First-principles data

compound, system, method, strain energy E_s [meV/atom], shear stress σ_s [GPa]
InGaO3 II, +2.25% shear strain between [0001] and [11-20], SCAN+rVV10, 0.473, 2.240